| formula | space group | functional | film's extinction coefficient k at 365 nm | film's refractive index n at 365 nm |
|---|---|---|---|---|
| niobium molybdenum sulfide (NbMoS4) | #187 | r²SCAN, with independent particles | 1.73 | 3.18 |
| YZrN2 | R-3m | r²SCAN, with independent particles | 0.61 | 2.26 |
| gadolinium copper silicide (GdCuSi2) | #63 | r²SCAN, with independent particles | 2.72 | 2.52 |
| calcium magnesium titanium oxide (CaMg3Ti4O12) | #204 | r²SCAN+U with the gap of HSE06, with independent particles | 0.00 | 2.52 |